| Compound | Symmetry | Case | Functional | Remark | Result |
|---|---|---|---|---|---|
| beta-MoB2 | R-3m | Mo-site Cu, 1 out of 8 | GGA-PBEsol | - | electronic DOS in a window of about ±0.4 eV centered on the Fermi energy 0.300 states/eV per atom |
| Pd4Hf3Ge2Si2 | C2/m | Hf-site Zr (13-fold site), 1 out of 9 | SCAN+rVV10 | - | electronic DOS in a window of about ±0.4 eV centered on the Fermi energy 0.303 states/eV per atom |
| Y5Ge3C | P63/mcm | - | GGA-PBEsol | - | electronic DOS in a window of about ±0.4 eV centered on the Fermi energy 0.580 states/eV per atom |
| ZnLi2Cu2Au4 | C2/m | - | r²SCAN | - | electronic DOS in a window of about ±0.4 eV centered on the Fermi energy 0.256 states/eV per atom; ΔE_mix vs. C2/m Au4Cu2Zn3 and C2/m Au4Cu2Li3 -10.05 meV atom⁻¹ |
| Pd2GdO4 | I41/a | neutral Gd monovacancy, supercell of 28 atoms | HSE | - | electronic DOS in a window of about ±0.4 eV centered on the Fermi energy 0.119 states/eV per atom; electron spin polarization in an energy window around EF 48.49 %; total spin moment ms of the cell 16 Bohr magnetons; max. atomic spin moment ms 6.937 Bohr magnetons |
| Mn4WNb | F-43m | neutral antisite W on the Mn sublattice, supercell of 24 atoms | GGA-PBEsol | - | electronic DOS in a window of about ±0.4 eV centered on the Fermi energy 1.364 states/eV per atom; total spin moment ms of the cell 0.000 Bohr magnetons; max. atomic spin moment ms 0.000 Bohr magnetons |
| CuAgSrGe2 | I-4m2 | Ge-site Al, Al doping level: 25% | HSE | - | electronic DOS in a window of about ±0.4 eV centered on the Fermi energy 0.272 states/eV per atom |
| InGa3N2Sb2 | R3m | - | HSE | - | electronic DOS in a window of about ±0.4 eV centered on the Fermi energy 0.143 states/eV per atom |
| RuMoNb2 | P4/mmm | neutral antisite Mo on the Ru sublattice, supercell of 32 atoms | r²SCAN | - | electronic DOS in a window of about ±0.4 eV centered on the Fermi energy 0.473 states/eV per atom |
| W4V5 | I4/mmm | vanadium-site Mn (8-fold site), 1 out of 15 | HSE | - | electronic DOS in a window of about ±0.4 eV centered on the Fermi energy 0.770 states/eV per atom |
| In4Au3 | I-43d | Au-site Ag, 1 out of 12 | HSE | doubtful | electronic DOS in a window of about ±0.4 eV centered on the Fermi energy 0.246 states/eV per atom |
| W2NbS5Te | Cm | S-site As (site 2 of 5), As doping level: 10% | HSEsol | - | electronic DOS in a window of about ±0.4 eV centered on the Fermi energy 0.333 states/eV per atom |
| Ni3Mg2As | P63/mmc | - | GGA-PBEsol | - | electronic DOS in a window of about ±0.4 eV centered on the Fermi energy 0.512 states/eV per atom; Hill shear modulus 73.93 GPa; Young's modulus E in the Hill approximation 187.0 GPa; elastic tensor component C11 232.5 GPa; elastic tensor component C12 78.53 GPa; elastic tensor component C13 73.67 GPa |
| BiCa3O6 | R-3 | neutral Bi monovacancy (site 2 of 2), supercell of 40 atoms | vdW-DF3-opt2 | - | electronic DOS in a window of about ±0.4 eV centered on the Fermi energy 0.220 states/eV per atom |
| Ru2CoCu2Al5 | P4mm | neutral Al-on-Ru antisite (next to 8 Al, 1 Co and 5 Ru), 40-atom cell | DFT-LDA | - | electronic DOS in a window of about ±0.4 eV centered on the Fermi energy 0.326 states/eV per atom; total spin moment ms of the cell 0.004 Bohr magnetons; max. atomic spin moment ms 0.003 Bohr magnetons |
| Bi2Sc2Sr2S | I4/mmm | neutral antisite Sr on the Bi sublattice, supercell of 35 atoms | HISS | - | electronic DOS in a window of about ±0.4 eV centered on the Fermi energy 0.770 states/eV per atom |
| Sc4Y2Ge3O2 | I4/mmm | neutral interstitial H, supercell of 33 atoms | r²SCAN | - | electronic DOS in a window of about ±0.4 eV centered on the Fermi energy 0.418 states/eV per atom |
| Mo3Sc15N16F2 | P1 | far configuration | TM | - | electronic DOS in a window of about ±0.4 eV centered on the Fermi energy 0.310 states/eV per atom |
| InTi3N2 | P63/mmc | neutral N monovacancy, supercell of 48 atoms | GGA-PBEsol | - | electronic DOS in a window of about ±0.4 eV centered on the Fermi energy 0.521 states/eV per atom |
| TaS2 | R-3m | Sb substituting for Ta, 1 in 8 | HSE06+D3(BJ) | - | electronic DOS in a window of about ±0.4 eV centered on the Fermi energy 0.325 states/eV per atom |
| CsCl-type GaRh | - | neutral antisite Rh on the Ga sublattice, supercell of 32 atoms | r²SCAN | - | electronic DOS in a window of about ±0.4 eV centered on the Fermi energy 0.395 states/eV per atom |
| Ba2ScPd4Sb3 | P-4m2 | neutral Sb vacancy (4-fold site), 30-atom cell | r²SCAN | - | electronic DOS in a window of about ±0.4 eV centered on the Fermi energy 0.603 states/eV per atom |
| AgMgSr2 | Fm-3m | - | r²SCAN+SOC | - | electronic DOS in a window of about ±0.4 eV centered on the Fermi energy 0.786 states/eV per atom |
| CuAg2 | C2/m | Ag-site In (site 3 of 3), 1 out of 24 | HSE | - | electronic DOS in a window of about ±0.4 eV centered on the Fermi energy 0.230 states/eV per atom |